DFT results

Compound & Symmetry & System & Method & Remark & Result \\
\hline
ScTaO4 & Pnc2 & V on Sc's site, in the growth that favours it most & r2SCAN with HSE06 band edges & further charges may be stable & formation energy with Fermi level in mid gap -0.04 eV \\
AgAl$_{0.65}$In$_{0.35}$Te$_2$ & #122 & random solid solution & HSE06 & - & computed band gap with spin-orbit coupling 1.47 eV; computed gap bowing 0.39 eV \\
BaPtGe3 & I4mm & (001) surface, ending in Ba over Ge & r2SCAN & - & work function 2.06 eV \\
Y$_3$MnB$_7$(100) surface & #63 & Y$_3$MnB$_7$-terminated, with Y$_3$MnB$_7$ beneath & r2SCAN & - & work function 3.64 eV \\
antimony(III) sulfide & #12 & substitutional Mg impurity at the Sb site (MgSb), site 4i at 0.25 0 0.68 & HSE06 & further charges may be stable & transition level above valence band (+1/-1) 0.12 eV; transition level below conduction band (+1/-1) 1.64 eV \\
Ta3MnRu4 & Pmmm & (001) surface, ending in Ta over Ru & r2SCAN & - & work function 4.49 eV \\
monoclinic ZrO2 & P21/c & Sc on Zr's site next to Ti on Zr's site & HSE06 & the host may rearrange around Sc_Zr–Ti_Zr(+1) & net spin moment (charge +1) 2 μB \\
Cd2P2O7 & P-1 & (001) surface, ending in 2 O over CdO & r2SCAN & - & filled surface states above valence top 0.58 eV; tensile surface stress averaged over directions 1.4 N/m \\
alpha-Al2O3 & R-3c & Hf on Al's site next to La on Al's site & HSE06 & - & binding energy (positive if they attract) (Hf_Al(+1) + La_Al(+1) → Hf_Al–La_Al(+2)) 0.09 eV; binding energy (positive if they attract) (Hf_Al(+1) + La_Al(0) → Hf_Al–La_Al(+1)) 0.41 eV; binding energy (positive if they attract) (Hf_Al(0) + La_Al(0) → Hf_Al–La_Al(0)) 0.56 eV; binding energy (positive if they attract) (Hf_Al(-1) + La_Al(0) → Hf_Al–La_Al(-1)) 0.63 eV \\
BiSc(BO$_3$)$_2$ & #148 & substitutional Sn impurity at the Bi site (SnBi) & r2SCAN with HSE06 band edges & - & emission width at 300 K (electron capture at charge 0) 0.75 eV \\
Ba$_3$In(BO$_3$)$_3$ & #148 & neutral missing O atom (VO), site 18f at 0.05 0.16 0.38, O-rich & r2SCAN & - & formation energy 5.63 eV \\
zinc blende gallium(III) phosphide & - & migration of the Ru interstitial, neutral, unpaired electrons: 2 & r2SCAN & - & migration barrier (in all three dimensions) 0.85 eV \\
gallium(II) bromide(001) surface & #52 & terminated by 2 Br, with GaBr$_2$ beneath, from the bulk band edges & HSE06 & - & electron affinity 3.46 eV \\
diamond (carbon) & - & Si–S defect pair (SiC–SC) & HSE06 & - & binding energy (positive if they attract) (Fermi level at the valence band's top) -0.53 eV; binding energy (positive if they attract) (Fermi level at mid-gap) -0.59 eV; binding energy (positive if they attract) (Fermi level at the conduction band's bottom) -0.01 eV; binding energy (positive if they attract) (between neutral defects) -0.20 eV \\
laurionite-type lead iodide hydroxide & - & substitutional S impurity at the O site (SO) & r2SCAN with HSE06 band edges & - & unpaired electrons (charge +2) 0.00; unpaired electrons (charge +1) 1; unpaired electrons (charge 0) 0.00; unpaired electrons (charge -2) 0.00 \\
TaMnGe & P-62m & (10-10) surface, ending in half a plane of Mn over TaMnGe & r2SCAN & - & work function 4.24 eV \\
rock salt potassium iodide & - & K vacancy diffusion, -1 charge state & RPA+ on r2SCAN's orbitals & - & migration barrier (one hop, over the shortest distance, 5.02 Å) 0.62 eV \\
Zr2Cu & I4/mmm & dilute S solute & r2SCAN & it replaces Cu & heat of solution at saturation 1.26 eV; change of volume 0.5 Å³ per solute atom \\
ErMg$_2$(10$\bar{1}$1) surface & #194 & terminated by 2 Mg, with Mg beneath and, on the other side, Er-terminated, with ErMg beneath & r2SCAN & - & mean surface energy 1.05 J/m²; mean tensile surface stress averaged over directions 0.4 N/m \\
In$_2$TaNb$_2$S$_6$ & #155 & - & r2SCAN+rVV10 & - & exfoliation energy 26.7 meV/Å²; exfoliation energy 71 meV/atom; layer states at Fermi level 0.24 per eV per atom; layer work function 4.23 eV; layer thickness between outermost nuclei 7.11 Å \\
sinoite (disilicon dinitride oxide) & - & missing Si atom (VSi) & HSE06 & the host may rearrange around v_Si(-2); v_Si can rearrange into a lower defect & metastable transition level above valence band (-1/-2) 2.44 eV; metastable transition level below conduction band (-1/-2) 4.17 eV \\
β-IrSn$_4$ & - & neutral missing Ir atom (VIr), Ir-rich & r2SCAN & - & formation energy 2.24 eV \\
Ti$_4$N$_5$ & #87 & - & r2SCAN & - & volume 10.2 Å³ per atom \\
tantalum(IV) sulfide & #194 & layer: kind 2 of 2 & HSE06 & - & computed layer band gap 0.58 eV \\
monoclinic caesium hydrogen sulfate(100) surface & - & O-terminated, with O and Cs beneath, from the bulk band edges & r2SCAN & - & electron affinity 0.98 eV \\
zinc blende aluminium arsenide & - & migration of the Zn interstitial, +2 charge state & RPA+ on HSE06's orbitals & - & migration barrier (in all three dimensions) 0.64 eV \\
TlTaS3 & Pnma & Gd on Tl's site & HSE06 & further charges may be stable; 4f levels left out & transition level above valence band (+2/+1) 1.07 eV; transition level below conduction band (+2/+1) 0.02 eV; transition level above valence band (+1/0) 1.09 eV; transition level below conduction band (+1/0) 0.00 eV \\
V$_{0.5}$Sc$_{0.5}$N & #225 & random solid solution & r2SCAN & - & mixing energy 28.2 meV/atom; interaction parameter 0.225 eV per shared site; net spin moment 0.00 μB/atom; density 5.09 g/cm³; volume above Vegard's law 0.0 % \\
Bi$_{0.125}$La$_{0.875}$VO$_4$ & #141 & random solid solution & r2SCAN & - & mean nearest neighbour distances (La–O) 2.51 Å; mean nearest neighbour distances (Bi–O) 2.47 Å \\
SmCrS$_3$(001) surface & #62 & S-terminated, with Sm beneath & r2SCAN & 4f levels left out & tensile surface stress averaged over directions 0.3 N/m \\
Ga$_{0.75}$V$_{1.25}$O$_3$ & #15 & random solid solution & r2SCAN+U & - & formation energy -2.36 eV per atom \\
zirconium(IV) molybdate & #12 & missing O atom (VO), site 4i at 0.16 0 0.28 & HSE06 & further charges may be stable & zero phonon line (hole capture at charge +1) 3.51 eV; relaxation energy (hole capture at charge +1) 1.21 eV; mean phonon energy (hole capture at charge +1) 87 meV; lower bound on the Huang Rhys factor (hole capture at charge +1) 13.8; classical barrier to nonradiative capture (hole capture at charge +1) 1.10 eV; emission peak if radiative (hole capture at charge +1) 2.31 eV \\